DFT results

rev-vdW-DF2 with HSE06 band edges gives rhodium substituting for titanium (RhTi) in tetragonal PbTiO3 (chemical potentials referenced to the elemental phases) (remark: not checked against measurements) a defect formation energy E^f for a mid-gap Fermi level of 7.66 eV and an equilibrium charge state for a mid-gap Fermi level of -1 e.
RPBE ΔSCF on r2SCAN+rVV10 geometries predicts that an N atom (in C9H24HfN3; bonded to 2 C and Hf; one of 2 alike) of reacted Hf(NEtMe)4 (split into C9H24HfN3 (on Mo and O) and C3H8N (on Mo)) on Mo(110) with half a monolayer of O adsorbed at three-fold hollows in a (2×1) pattern (adsorbate coverage of 0.55 per nm²) (remark: not checked against measurements; other products may be lower) has a core-level N 1s binding-energy shift (relative to N bonded to 2 C and Hf in gaseous Hf(NEtMe)4, after adding the adsorbate-free surface's work function) of 0.04 eV.
PBEsol ΔSCF on r2SCAN+rVV10 geometries predicts that a surface O atom (bonded to Ga, and to Hf of the adsorbate; 0.6 Å below the adsorbate-free surface's top heavy atom) beside the adsorbed product of the step O-H* + O-Hf(NMe2)3* → (O)2Hf(NMe2)2* + HNMe2 (earlier: Hf(NMe2)4 binds at O-H and loses NMe2 as HNMe2) on amorphous InGaZnO4 surface with OH at an areal density of 6.9 nm⁻² (adsorbate coverage of 0.86 per nm²) (remark: its lab check passed, but had no case like this; one small patch, and a learned potential made the glass; the surface is metastable, as it has a lower form; the product may have lower forms) has an O 1s BE (vs. E_vac of the adsorbate-free surface, one-point calibration to experiment) of 534.44 eV and an O 1s CLS relative to the substrate component of -0.21 eV.
r2SCAN ΔSCF on r2SCAN+rVV10 geometries gives an F atom (bonded to Si of the surface) of reacted SF4 (split into CH3F3S (with CH3 from the slab, with no bond to the surface) and F (on Si)) on α-cristobalite SiO2(101) with OSiMe3 and OH coverages of 2.4 and 2.4 nm⁻² (adsorbate coverage of 0.61 per nm²) (remark: its lab check passed, but had no case like this; one of several forms of this termination; other products may be lower) a F 1s BE (vs. E_vac of the adsorbate-free surface, one-point calibration to experiment) of 691.10 eV.
r2SCAN gives a Ga vacancy near the interface of SiO2 on the polar faces of GaN (5.9 Å into the GaN from interface 1, the Ga face, (0001), of GaN against SiO2, at a site bonded to 4 N) (remark: one site in one model; not converged with the cell's size; an unsure charge correction; the same calculation in HSE06 missed its lab check) an effective electron correlation energy, U_eff, of the defect in charge state -1 of 0.31 eV and an effective electron correlation energy, U_eff, of the defect in charge state -2 of 0.44 eV.
PBE0-D3(BJ)//ωB97X-D3(BJ) predicts that the gas-phase reaction MoCl5(C4H8O) → MoCl5 + C4H8O (thf: tetrahydrofuran) (remark: not checked against measurements) has a bond cleavage energy at 0 K of 0.84 eV.
DD-PBE0 on HSE06 geometries predicts that a strontium–tungsten defect pair (SrHf–WHf) in baddeleyite-type HfO2 (charge -1, spin 1/2, about C1 symmetry, nucleus: W with 7 O at 1.88 to 2.23 Å, part of the defect and with the most spin) (remark: transition-metal guests' couplings missed their lab check; much of the isotropic part may be the PAW potential's error; the PAW potential made test molecules' isotropic parts too large; the orbital term is left out, and may be large; the isotropic part lacks core polarization) has an isotropic component of the ¹⁸³W hyperfine interaction of -197 MHz.
rev-vdW-DF2//r2SCAN+rVV10 gives the etch step (*Ge)2GeH2 → the surface without it + GeH2(g) (GeH2 leaving; once the site has reacted with 1 H2) on Ge(111) surface with each topmost Ge atom bonded to one H atom (cell area 1.25 nm²) (remark: r2SCAN+rVV10 missed its lab check on desorption; includes the relief of any strain from the step before) a rxn energy (to sep. products) of 2.78 eV.
PBE0-D3(BJ)//ωB97X-D3(BJ) predicts that the reaction of Ta(CH3)3Cl2 with HBr to form Ta(CH3)3BrCl and HCl in the gas phase (remark: the same calculation in ωB97M-V missed its lab check on activation energies) has a ΔH‡ (298 K, singlet path, vs. separated reactants) of 38.0 kJ mol⁻¹.
ωB97M-V//ωB97X-D3(BJ) predicts that gaseous Fe(CO)3(N2) (name: tricarbonyl(dinitrogen)iron) (remark: not checked against measurements; unsure, as CCSD(T) disagrees) has an adiabatic electron affinity E_ea of 1.47 eV.
PBEsol on rescaled r2SCAN geometries predicts that an isolated 0.69 nm thick (100) slab of Al2Sc (No. 227) (7 layers, Al on both surfaces, 300 K, current ∥ more conductive in-plane <110>) (remark: not checked against measurements; the relaxation wasn't fully converged; functionals differ widely on its moments) has a ballistic Landauer conductance per width of 4.04 G₀/nm, a ballistic electrical conductance divided by cross-section area of 0.454 ×10¹⁵ S/m², a ballistic G/A as a fraction of the bulk value of 0.833 and a CRTA conductivity divided by the bulk value at identical τ of 0.580.
LC-ωPBE-D3(BJ)/SMD//B3LYP-D4 predicts that the aqueous cleavage of the Si-N bond of Si(OPO(OH)2)(OH)2-NHSiH3 (a cluster model of nitride in phosphoric acid) by H2PO4⁻ (1 M etchant, 3 more waters treated explicitly, associative channel) (remark: this method missed its lab check; the change with temperature is unreliable; ωB97M-V's Si-N barriers are far below those from measured etch rates) has a base-10 logarithm of the per-bond Eyring rate in s⁻¹ at 80 °C and an etchant concentration of 1 mol L⁻¹ of 7.4 and a base-10 logarithm of the per-bond Eyring rate in s⁻¹ at 160 °C and an etchant concentration of 1 mol L⁻¹ of 8.4.
rev-vdW-DF2 gives the band of the rock of CH2 bonded to two C (mixed with the bend of CH bonded to two C and Ru; the lower in wavenumber of 2 such; one mode per cell) at the reacting site after the step Ru(chd)(CO)3 → Ru(chd)(CO)2* + CO (chd = 1,3-cyclohexadiene) on (0001) face of beta-Si3N4 carrying 6.0 NH2 sites and 6.0 NH sites per nm² (1.5 nm² surface cell) (remark: not checked against measurements; the product may have lower forms) an I_IR per cell (E ⊥ surface) of 8.9 km/mol.
r2SCAN on HSE06 geometries predicts that vanadium substituting for zirconium in m-ZrO2 (charge -1, spin 1, about C1 symmetry, nucleus: O with 1 V at 2.13 Å and 3 Zr at 2.13 to 2.24 Å, 2.13 Å from the atom with the most spin) has a C_Q(¹⁷O) of -1.16 MHz and a ∫(ρ↑ − ρ↓) dV over the atom's Voronoi cell of 0.012 electrons.
HSE06 ΔSCF gives an added S atom (bonded to 3 O at 1.51 to 1.61 Å; 2.3 Å into the amorphous InGaZnO4 from the interface) at an O vacancy with added S (charge +6; 2.3 Å into the amorphous InGaZnO4 from the interface) in a stack of amorphous InGaZnO4 capped with amorphous Al2O3 (remark: atoms' shifts narrowly missed their lab check; one small model of the interface; includes a wider rearrangement of the stack; an unsure alignment; atoms move off their sites; the passivant doesn't stay bonded at the defect) a S 2p3/2 core level to amorphous InGaZnO4 VBM energy separation (calibrated to one measured peak) of 166.67 eV.
RPBE gives Si2N2O (No. 36) (sinoite-type structure with c < b < a, uniaxial tensile loading along [100], all other stress components relaxed to zero) (remark: past the first instability in r2SCAN) a true axial stress σ_t under 30% tensile strain of 62.8 GPa, a true axial stress σ_t under 31.7% tensile strain of 63.6 GPa, a true axial stress σ_t under 32.5% tensile strain of 63.7 GPa and a true axial stress σ_t under 33.1% tensile strain of 63.2 GPa.
r2SCAN ΔSCF gives an O atom (neighbours Zn at 2.01 Å (which has 4 O), In at 2.12 Å (5 O), In at 2.15 Å (5 O), In at 2.18 Å (5 O)) in amorphous In-Ga-Zn-O (In:Ga:Zn = 3:1:1) (quenched sample no. 6, free of defects) (remark: not checked against measurements; a learned potential made the glass) an O 1s binding energy relative to the average for oxygen in the defect-free film of 0.32 eV.
rev-vdW-DF2 gives a bilayer of H-WSTe (Te-W-S from the bottom) on H-WSTe (S-W-Te from the bottom) sliding from AbA BcB to AbA CaC stacking (stacking listed bottom to top, anions in uppercase) (remark: not checked against measurements; sensitive to the choice of valence shells) a line energy of a shear domain wall in the Frenkel-Kontorova model of 0.891 eV/nm, an E_DW (tensile wall, FK model) of 1.383 eV/nm and a Frenkel–Kontorova soliton width for a tensile wall of 6.75 nm.
rev-vdW-DF2 gives Pt grown pseudomorphically on the clean (100) surface of cubic TaN (remark: the same calculation in r2SCAN+rVV10 missed its lab check on wetting; depends on the slab's thickness, as the crystal is unstable; a layer relaxed to another structure in this method; includes a change of the substrate itself; a soft, vacancy-free slab, unlike the real crystal) a ΔE_f (ML 2) per atom vs. unstrained bulk metal of 0.49 eV.
r2SCAN+rVV10//rev-vdW-DF2 predicts that the reaction CoCp(CO)2(g) + 9/2 chd(g) → Co(s) + 9/2 C6H6(g) + 5/2 C2H4(g) + 2 CO(g) + 2 H2(g) (chd: 1,3-cyclohexadiene) (remark: this method missed its lab check, putting depositions too far uphill) has an electronic contribution to the reaction energy of 0.88 eV, a Δ_rG at 200 °C, p_i = 1 bar for every gas of -3.29 eV, a Δ_rG at 300 °C, p_i = 1 bar for every gas of -4.02 eV and a Δ_rG at 400 °C, p_i = 1 bar for every gas of -4.76 eV.
RPBE predicts that Mn replacing Co at the Σ9 (221) symmetric tilt grain boundary about [1-10] in fluorite-type CoSi2 (1 solute atom per 1.27 nm²) (remark: not checked against measurements; a lower, rearranged form isn't counted; the fracture surfaces are metastable) has a Δ(2γ_int) per solute atom in the Rice-Wang model, solute in the as-cleaved position (negative = embrittling) of 0.30 eV.
ωB97X-D3(BJ) predicts that the VCl4···SiH3N(CH3)2 reactant complex on the gas-phase ligand-exchange pathway to V(N(CH3)2)Cl3 + SiH3Cl (spin multiplicity 2) has a molar entropy at 298 K and 1 bar referenced to the isolated reactants of -186.5 J/(mol K), a sum of Hirshfeld charges on the atoms of the first reactant of -0.16 e and a net spin population (α − β) on the first reactant moiety of 0.99.
B3LYP-D4/C-PCM gives the second intermediate minimum on the reaction profile for Si–N scission by H2F3⁻ in the water-solvated silicon nitride model cluster Si(OH)F2-NHSiH3 (3 further explicit waters, etchant at 1 mol/L, associative path; at this point: adduct) a d(Si–N) for the bond to the leaving group of 1.967 angstrom.
PBEsol gives magnesium at the coincidence-lattice interface between the (001) faces of W and TiN (1 solute per 0.80 nm², 8:9 surface unit cell match, twist angle 45°, TiN strain -0.2% and -0.2%) (remark: the same calculation in r2SCAN missed its lab check; an idealized interface, with no sites tried inside the TiN) a Δ(2γ_int) per solute atom in the Rice-Wang model, solute on the TiN fracture surface (negative = embrittling) of 1.11 eV.
RPBE on r2SCAN geometries gives zinc substituting for tantalum (ZnTa) in Ta5N6 (No. 193) (lowest-energy inequivalent site) (remark: not checked against measurements) a dissolution energy of Zn with elemental bulk Zn and Ta as reference states of 1.35 eV.
r2SCAN with HSE06 band edges predicts that boron substituting for selenium (BSe) in cubic ZnSe (dopant-favourable growth limit, (Δμ_B, Δμ_Se) = (0, -1.7) eV with respect to the elements) (remark: not checked against measurements) has a charge-state +3 formation energy (E_F at the VB maximum) of 2.29 eV and a charge-state +2 formation energy (E_F at the VB maximum) of 3.10 eV.
HSE06 on r2SCAN geometries gives a Zn atom (bonded to 5 O; 3.45 Å from the defect) at an O vacancy (charge +2; the missing O was bonded to 1 In and 2 Ga; nearest metals Ga at 2.0 Å, In at 2.4 Å, Ga at 3.0 Å, Ga at 3.1 Å and Ga at 3.2 Å) in amorphous In-Ga-Zn oxide (In:Ga:Zn = 1:2:1) (remark: such values missed their lab check; a learned potential made the glass) a nuclear quadrupole coupling constant C_Q of ⁶⁷Zn of 14.5 MHz.
HSE06 predicts that iridium substituting for yttrium (IrY) in rhombohedral YOF (No. 166) (remark: a further charge may be stable) has a lowest stable defect charge state of -2 e.
r2SCAN+rVV10 gives Hf0.5Zr0.5O2 in the monoclinic P21/c phase (film constrained in plane to the (101) net of the polar phase, biaxially strained by +2%, own lowest-energy orientation, alloy modeled by one Hf16Zr16O64 SQS) (remark: not checked against measurements) a relative energy with respect to the ferroelectric Pca2_1 film of 17.2 meV per formula unit.
ωB97M-V/SMD//B3LYP-D4 gives aqueous-phase B–O bond breaking in the BF2-OSi(OH)3 borosilicate-glass cluster model by two molecules of HF (extra explicit H2O: 3, etchant: 1 mol/L, preassociated, mechanism: associative, path: alternative to lowest found) (remark: this method missed its lab check; rough, as a constrained structure stands in for a saddle) a ΔG‡(25 °C, largest rise from reactants or any earlier minimum) of 80.0 kJ mol⁻¹.
rev-vdW-DF2//r2SCAN+rVV10 predicts that a neutral Sn atom on In's site in clean InAs(110) surface (1.57 nm² supercell) (remark: r2SCAN+rVV10 missed its lab check; may include the trapping of the dopant's carrier) has a segregation energy from the 6th layer to the outermost layer, negative when segregation is favoured of -0.37 eV, a segregation energy from the sixth atomic layer to the second atomic layer, negative if favourable of 0.01 eV, a subsurface segregation energy from layer 6 to layer 3, negative if favored of -0.03 eV and a segregation energy from the sixth to the fourth atomic layer, negative if favourable of -0.01 eV.
HSE06 on r2SCAN geometries gives an O atom (bonded to 1 In and 2 Ga; 3.93 Å from the defect) at an O vacancy (charge 0; the missing O was bonded to 1 In and 2 Ga; nearest metals Ga at 1.8 Å, In at 1.8 Å, Ga at 2.6 Å, Ga at 3.3 Å and Ga at 3.3 Å) in amorphous In-Ga-Zn oxide (In:Ga:Zn = 1:4:1) (remark: such values missed their lab check; a learned potential made the glass) a ¹⁷O quadrupolar coupling constant C_Q of 6.32 MHz.